Simulation summary

transition-state theory on HSE06-D3(BJ)//r2SCAN+rVV10 run on a-Al₂O₃ with an areal fluorine density of 7.2×10¹⁴ cm⁻², ligand transfer F* + SiBr4 → Br* + SiFBr3, which hands Br to a top Al atom (originally bonded to 2 O and 2 F), 1.11 nm² supercell (remark: r2SCAN+rVV10 missed its lab check on barriers; one patch of a glass that a learned potential made; the surface is metastable, as it has a lower form) finished: log10 of the rate of crossing the barrier in s⁻¹ (from the gas at 1 Torr, per free site, 150 °C) = 0.0, log10 of the rate of crossing the barrier in s⁻¹ (from the gas at 1 Torr, per free site, 250 °C) = 0.1, log10 of the rate of crossing the barrier in s⁻¹ (from the gas at 1 Torr, per free site, 350 °C) = 0.1, log10 of the rate constant of crossing the barrier in s⁻¹ (from the adsorbed state, 150 °C) = 2.6, log10 of the rate constant of crossing the barrier in s⁻¹ (from the adsorbed state, 250 °C) = 4.4, log10 of the rate constant of crossing the barrier in s⁻¹ (from the adsorbed state, 350 °C) = 5.6
DFT-r2SCAN run on W substituting for Ru at the coincidence interface of RuAl(110) with N-terminated TiN(111), one solute atom per 1.64 nm², matched at 13:21 surface cells, rotated by 11.3°, TiN strained by 1.7% and -1.2% (remark: not checked against measurements; an idealized interface, with no sites tried inside the TiN; the host has moments that may be an artifact) finished: free-surface segregation energy from a substitutional site in bulk RuAl (negative if bound) (solute on the RuAl fracture surface) = -1.00 eV
RPBE run on zinc oxide [P6₃mc, #186], wurtzite, [21̄1̄0] tension at a fixed hydrostatic pressure of 8 GPa, other stress components relaxed, stress and strain relative to the hydrostatic state finished: true tensile stress (at 1% tensile strain) = 1.01 GPa, true tensile stress (at 2.5% tensile strain) = 2.52 GPa, true tensile stress (at 5% tensile strain) = 4.97 GPa, true tensile stress (at 7.5% tensile strain) = 7.24 GPa, true tensile stress (at 10% tensile strain) = 9.32 GPa, true tensile stress (at 12.5% tensile strain) = 11.0 GPa
DD-r2SCAN run on C [Fd-3m], Y on C's site, net spin 1 μB at charge 0 and 0 μB at charge -1 (remark: such values missed their lab check) finished: relaxation energy (charge 0, from the geometry of charge -1) = 0.38 eV, Huang Rhys factor (charge 0, from the geometry of charge -1) = 14, effective phonon energy (charge 0, along the 0/-1 configuration coordinate) = 28 meV, relaxation energy (charge -1, from the geometry of charge 0) = 0.43 eV, Huang Rhys factor (charge -1, from the geometry of charge 0) = 23, effective phonon energy (charge -1, along the 0/-1 configuration coordinate) = 18 meV
r2SCAN on r2SCAN+rVV10 geometries run on amorphous Ta₂O₅ surface at a coverage of 4.7 OH per nm², Cl atom (no bond to the surface; accepting 3 H bonds from O) of reacted SiCl4 (split into Cl3Si (on O) and Cl (with no bond to the surface)), adsorption density 0.79 nm⁻² (remark: one small patch, and a learned potential made the glass; the surface is metastable, as it has a lower form; other products may be lower) finished: Bader charge of Cl (ground state) = -0.72 e, Bader charge of Cl (with the core hole, counting its charge) = 0.05 e, adsorbate's gain of Bader electrons with the core hole (which overstates the charge transfer) = 0.21
DFT-PBEsol run on Mg_3/InP(110) (clean surface), most favorable adsorption geometry found, cluster unreacted with the surface (remark: the same calculation in r2SCAN+rVV10 missed its lab check; may include a change of the surface itself; the flat form isn't level) finished: energy per atom relative to the bulk metal = 0.03 eV, binding energy per atom against free atoms (positive if bound) = 1.69 eV
RPBE on rescaled r2SCAN geometries run on ruthenium [P6₃/mmc, #194], substitutional-interstitial Al-O pair (Al on the Ru site), supercell, N_sites = 96 (remark: not checked against measurements) finished: binding energy (of the most stable configuration found, positive if they attract) = 1.135 eV
DFT-HSE06 run on monoclinic HfO2 [P21/c], Ba on Hf's site next to Ta on Hf's site, charge -2, spin 1/2, about C1 symmetry, nucleus: Ta with 7 O at 1.94 to 2.35 Å, part of the defect and with the most spin finished: net spin on the atom (in its Voronoi cell) = 0.669 electrons, net s spin on the atom (in its PAW sphere) = 0.081 electrons, net p spin on the atom (in its PAW sphere) = 0.001 electrons, net d spin on the atom (in its PAW sphere) = 0.658 electrons, net f spin on the atom (in its PAW sphere) = 0.001 electrons
HSE06 ΔSCF on r2SCAN+rVV10 geometries run on pristine MgO (100) facet, C atom (in C5HF6O2; bonded to O and 2 C; one of 2 alike) of reacted hexafluoroacetylacetone (enol) (split into C5HF6O2 (on Mg) and H (on O)), adsorption density 0.71 nm⁻² (remark: not checked against measurements; other products may be lower; less sure, as electrons probably drifted into a level that the hole pulls down) finished: core-level C 1s binding-energy shift (relative to C bonded to O and 2 C in gaseous Hhfac, a mean over 2 such atoms) = -2.11 eV
TASK on r2SCAN geometries run on InN (P63mc) with Te on 6.25% of the N sites (2.0×10²¹ cm⁻³), periodic array of neutral dopants, at the undoped r2SCAN lattice, no spin-orbit coupling (remark: not checked against measurements) finished: shift of the valence band edge on doping (aligned at the host's cores) = 0.180 eV, spectral weight kept by the valence band edge = 62 %, share of the valence band edge on Te = 24 %, shift of the conduction band edge on doping (aligned at the host's cores) = -0.140 eV, spectral weight kept by the conduction band edge = 87 %, share of the conduction band edge on Te = 1.4 %
DFT-HSE06 run on ceria (CeO₂), Rh_Ce (remark: less sure for a partly filled d or f shell; r2SCAN misplaces the host's 4f levels; an unsure finite-size correction; the host's gap may be too narrow) finished: transition level above valence band (+7/+6) = 0.51 eV, transition level below conduction band (+7/+6) = 3.12 eV
HISS run on Cl_O defect in a-In-Ga-Zn-O with a cation ratio of In:Ga:Zn = 4:1:1, O site initially coordinated by four In (2.12, 2.15, 2.17, 2.20 Å), Fermi level at the CBM, chemical potentials from ½Cl₂ and ½O₂ (remark: a learned potential made the glass; not checked against measurements; one site in one model; includes a lasting rearrangement of the glass) finished: formation energy (charge +1) = 2.04 eV
rev-vdW-DF2 run on ZrSSe/ZrS₂ heterobilayer (ZrSSe on top, ordered S-Zr-Se from the bottom) at the midpoint between the AbC AcB and AbC BaC stackings, sites labeled bottom to top, uppercase for anions and lowercase for cations, strained to the same lattice parameter (remark: not checked against measurements) finished: electrostatic potential step (vacuum above minus below) = -15.8 mV
r2SCAN with semicore states run on amorphous indium gallium zinc oxide with an atomic ratio of In:Ga:Zn = 1:4:1, Ga atom (bonded to 5 O at 1.82 to 1.99 Å), non-defective cell, melt-quench realization 5 (remark: such values missed their lab check; a learned potential made the glass; the sign means little, as η is near 1) finished: quadrupole coupling C_Q of ⁷¹Ga = 17.7 MHz
DFT-HSE06 run on Al on Si's site near the interface of SiO2 on the polar faces of Al0.25Ga0.75N, 3.8 Å into the amorphous SiO2 from interface 2, the N face, (000-1), of Al0.25Ga0.75N against SiO2, at a site bonded to 4 O (remark: one site in one model; this method missed its lab check) finished: transition level above valence band of Al0.25Ga0.75N (0/-1) = 0.43 eV, transition level below conduction band of Al0.25Ga0.75N (0/-1) = 3.29 eV, transition level above valence band of amorphous SiO2 (0/-1) = 1.27 eV, transition level below conduction band of amorphous SiO2 (0/-1) = 6.20 eV
r2SCAN+rVV10 run on AlN:Mg,Si (8.33 and 8.33 cat%, respectively), layered hexagonal structure with the layers fixed flat, ε_xx = ε_yy = +3% referred to the wurtzite phase's (0001) plane, one SQS realization, Al₄₀Mg₄Si₄N₄₈ finished: mean Bader charge of Al = 2.53 e, mean Bader charge of Mg = 1.70 e, mean Bader charge of Si = 3.17 e, mean Bader charge of N = -2.51 e